loss of one H atom from adsorbed TiHF3 to the surface, forming TiF3* and H*, on Al-terminated Al3Ti(110) by harmonic transition-state theory on r²SCAN+rVV10//rev-vdW-DF2 (remark: the same calculation in rev-vdW-DF2 missed its lab check on barriers) => log10(k_1/s⁻¹), forward step, T = 200 °C 4.2, log10(k_1/s⁻¹), forward step, T = 300 °C 5.8, log10(k_1/s⁻¹), forward step, T = 400 °C 7.0
MoOCl4(ads) → MoOCl3(ads) + Cl(ads) on Mo(110) at a NH precoverage of 10.7 nm⁻², cell cross-section 1.12 nm^2 by harmonic transition-state theory on RPBE//rev-vdW-DF2 (remark: the layer rearranges into a higher form than its reference, and a lower one may exist; may be too fast, as any rise to the separated fragments isn't counted) => log10(k_1/s⁻¹), forward step, T = 200 °C 8.3, log10(k_1/s⁻¹), forward step, T = 300 °C 9.1, log10(k_1/s⁻¹), forward step, T = 400 °C 9.6, log10(reaction probability per collision from the gas) at 300 °C, site blocking by the layer ignored -0.1
cyclo[CCCHCHCH]* ⟶ CCHCHCHC* on IrAl(110) with mixed Al/Ir termination by harmonic transition-state theory on r²SCAN+rVV10//rev-vdW-DF2 (remark: the same calculation in rev-vdW-DF2 missed its lab check on barriers; the barrier may be too low, as DFT didn't follow the whole path) => log10(k_1/s⁻¹), forward step, T = 200 °C 4.3, log10(k_1/s⁻¹), forward step, T = 300 °C 5.8, log10(k_1/s⁻¹), forward step, T = 400 °C 6.9, log10 k_r (s⁻¹) for the reverse reaction at 300 °C 2.3
dissociation of adsorbed CH3N(CH)CH2 into adsorbed CH3N(C)CH2 and H on Ir(111) by harmonic transition-state theory on rev-vdW-DF2 (remark: this method missed its lab check on barriers) => log10(k_1/s⁻¹), forward step, T = 200 °C 6.8, log10(k_1/s⁻¹), forward step, T = 300 °C 8.0, log10(k_1/s⁻¹), forward step, T = 400 °C 8.8, lg(k_rev/s⁻¹) at 300 °C, site-normalised, unit coverages 7.0
the reaction cyclo[C(CH3)(O)CHCHCHCH]* → (MeCp)* + O* on Rh(111) by harmonic transition-state theory on RPBE//rev-vdW-DF2 => log10(k_1/s⁻¹), forward step, T = 200 °C 7.1, log10(k_1/s⁻¹), forward step, T = 300 °C 8.2, log10(k_1/s⁻¹), forward step, T = 400 °C 8.9, lg(k_rev/s⁻¹) at 300 °C, site-normalised, unit coverages 0.3
elementary step SiI* + H* → HI* + Si* on NiSi(111) with mixed Ni/Si termination by harmonic transition-state theory on RPBE//rev-vdW-DF2 => 200 °C forward rate constant per site at unit coverages, log10(k/s⁻¹) -4.5, 300 °C forward rate constant per site at unit coverages, log10(k/s⁻¹) -1.4, 400 °C forward rate constant per site at unit coverages, log10(k/s⁻¹) 0.7, lg(k_rev/s⁻¹) at 300 °C, site-normalised, unit coverages 11.2
reaction Al(N(CH3)2)2(Cp)* → Al(N(CH3)2)2* + (Cp)* on Al-terminated RuAl(100) by harmonic transition-state theory on rev-vdW-DF2 (remark: this method missed its lab check on barriers) => log10(k_1/s⁻¹), forward step, T = 200 °C 9.7, log10(k_1/s⁻¹), forward step, T = 300 °C 10.5, log10(k_1/s⁻¹), forward step, T = 400 °C 11.1, lg(k_rev/s⁻¹) at 300 °C, site-normalised, unit coverages 9.9, log10 of the reaction probability per gas-surface collision at 300 °C 0.0
H-elimination step cyclo[C(CH2CH3)CH2CH2CH2CH]* → cyclo[C(CH2CH3)CH2CH2CHCH]* + H* on an Ru(10-11) slab by harmonic transition-state theory on RPBE//rev-vdW-DF2 => log10(k_1/s⁻¹), forward step, T = 200 °C 10.7, log10(k_1/s⁻¹), forward step, T = 300 °C 11.1, log10(k_1/s⁻¹), forward step, T = 400 °C 11.4, lg(k_rev/s⁻¹) at 300 °C, site-normalised, unit coverages 5.9, log10 of the reaction probability per gas-surface collision at 300 °C -7.4
loss of one Br atom from adsorbed SiBr2Cl to the surface, forming SiBrCl* and Br*, on Si-terminated TaSi2(10-12) by harmonic transition-state theory on r²SCAN+rVV10//rev-vdW-DF2 (remark: the same calculation in rev-vdW-DF2 missed its lab check on barriers) => log10(k_1/s⁻¹), forward step, T = 200 °C 10.7, log10(k_1/s⁻¹), forward step, T = 300 °C 11.1, log10(k_1/s⁻¹), forward step, T = 400 °C 11.3, lg(k_rev/s⁻¹) at 300 °C, site-normalised, unit coverages 7.2
Langmuir–Hinshelwood step H2* + Cl* → HCl* + H* on Al/Co-terminated CoAl(110) by harmonic transition-state theory on optB88-vdW//rev-vdW-DF2 (remark: the same calculation in rev-vdW-DF2 missed its lab check on barriers; only an estimate, as no saddle converged) => 200 °C forward rate constant per site at unit coverages, log10(k/s⁻¹) -3.9, 300 °C forward rate constant per site at unit coverages, log10(k/s⁻¹) -1.5, 400 °C forward rate constant per site at unit coverages, log10(k/s⁻¹) 0.2, lg(k_rev/s⁻¹) at 300 °C, site-normalised, unit coverages 5.5
SiCl3CH3(ads) → CH3(ads) + SiCl3(ads) on IrSi(011) with Si termination, axes b < a < c by harmonic transition-state theory on r²SCAN+rVV10//rev-vdW-DF2 (remark: the same calculation in rev-vdW-DF2 missed its lab check on barriers; only an estimate, as no saddle converged) => log10(k_1/s⁻¹), forward step, T = 200 °C -0.4, log10(k_1/s⁻¹), forward step, T = 300 °C 1.8, log10(k_1/s⁻¹), forward step, T = 400 °C 3.3, lg(k_rev/s⁻¹) at 300 °C, site-normalised, unit coverages -11.2, log10 of the reaction probability per gas-surface collision at 300 °C -9.6
splitting of surface-bound CH3CH2CH2 into surface-bound CH3CHCH2 and one hydrogen adatom on the (001) face of beta-Mo2N terminated by molybdenum and nitrogen by harmonic transition-state theory on optB88-vdW//rev-vdW-DF2 (remark: the same calculation in rev-vdW-DF2 missed its lab check on barriers) => log10(k_1/s⁻¹), forward step, T = 200 °C 9.5, log10(k_1/s⁻¹), forward step, T = 300 °C 10.0, log10(k_1/s⁻¹), forward step, T = 400 °C 10.5, lg(k_rev/s⁻¹) at 300 °C, site-normalised, unit coverages 6.7